Compound & Case & Method & Remark & Theoretical Δ(EC − EV) on doping for the host-like band edges [eV] \\
\hline
F-doped 2H-WS2 (P63/mmc) with 2.08% of S sites substituted (7.7×10²⁰ cm⁻³) & bulk layered crystal, periodic array of neutral dopants, at the undoped r2SCAN+rVV10 lattice, site symmetry m, no spin-orbit coupling & TASK on r²SCAN+rVV10 geometries & not checked against measurements; another form is close in energy, and other methods may prefer it; other states lie between the host-like edges & 0.014 \\
InGaZnO4 (R3m) with Re on 11.1% of the In sites (1.4×10²¹ cm⁻³) & crystal with Ga and Zn in separate layers, periodic array of neutral dopants, at the undoped r2SCAN lattice, no spin-orbit coupling & DFT (r2SCAN) & the same calculation in HSE06 missed its lab check & 0.028 \\
heavily doped InSb (F-43m) with 1.56% substitution of In by Mg ([Mg] = 2.3×10²⁰ cm⁻³) & periodic array of neutral dopants, at the undoped r2SCAN+rVV10 lattice, no spin-orbit coupling & DFT (r2SCAN) & the same calculation in HSE06 missed its lab check & 0.029 \\
2H-MoS2 (P63/mmc) containing 2.3×10²¹ cm⁻³ substitutional Zr_Mo defects (12.5% of Mo sites) & bulk layered crystal, periodic array of neutral dopants, at the undoped r2SCAN+rVV10 lattice, no spin-orbit coupling & TASK on r²SCAN+rVV10 geometries & the same calculation in HSE06 missed its lab check; the band edge that is followed isn't the host's outermost in this method & -0.262 \\
Zn2SnO4 (P4122) with 6.25% Ga substitution for Zn (1.5×10²¹ cm⁻³) & periodic array of neutral dopants, site beside 6 O, at the undoped r2SCAN lattice, site symmetry 2, no spin-orbit coupling & TASK on r²SCAN geometries & the same calculation in HSE06 missed its lab check; another form is close in energy, and other methods may prefer it & -0.079 \\
GaP (F-43m) with Sn on 6.25% of the Ga sites (1.5×10²¹ cm⁻³) & periodic array of neutral dopants, at the undoped r2SCAN lattice, no spin-orbit coupling & TASK on r²SCAN geometries & the same calculation in HSE06 missed its lab check & -0.141 \\
InAlP2 (P-4m2) with Ge on 12.5% of the Al sites (1.4×10²¹ cm⁻³) & ordered alloy, periodic array of neutral dopants, at the undoped r2SCAN lattice, no spin-orbit coupling & LAK on r²SCAN geometries & not checked against measurements; other states lie between the host-like edges & -0.016 \\
F-43m AlSb with [Be_Al] = 1.1×10²¹ cm⁻³ (6.25% of Al sites) & periodic array of neutral dopants, at the undoped r2SCAN+rVV10 lattice, no spin-orbit coupling & DFT (r2SCAN) & the same calculation in HSE06 missed its lab check & -0.027 \\
Zn2SnO4 (P4122) with 12.5% In substitution for Zn (3.1×10²¹ cm⁻³) & periodic array of neutral dopants, site beside 4 O, at the undoped r2SCAN lattice, site symmetry 2, no spin-orbit coupling & TASK on r²SCAN geometries & the same calculation in HSE06 missed its lab check; another form is close in energy, and other methods may prefer it & -0.383 \\
heavily Bi-doped Si3Ge (P-4m2) with 0.521% substitution on the Si sublattice (1.9×10²⁰ cm⁻³) & ordered alloy, periodic array of neutral dopants, site beside 2 Si and 2 Ge, at the undoped r2SCAN lattice, site symmetry mm2, no spin-orbit coupling & DFT (r2SCAN) & the same calculation in HSE06 missed its lab check; another form is close in energy, and other methods may prefer it & -0.009 \\
heavily doped ZnSe (F-43m) with 3.12% substitution of Se by N ([N] = 6.9×10²⁰ cm⁻³) & periodic array of neutral dopants, at the undoped r2SCAN lattice, no spin-orbit coupling & HSE06 on r²SCAN geometries & this method missed its lab check & -0.154 \\
diamond (space group Fd-3m) doped with 1.56 at.% substitutional arsenic on carbon sites (2.8×10²¹ atoms/cm³) & periodic array of neutral dopants, at the undoped r2SCAN lattice, no spin-orbit coupling & HSE06 on r²SCAN geometries & this method missed its lab check & -0.285 \\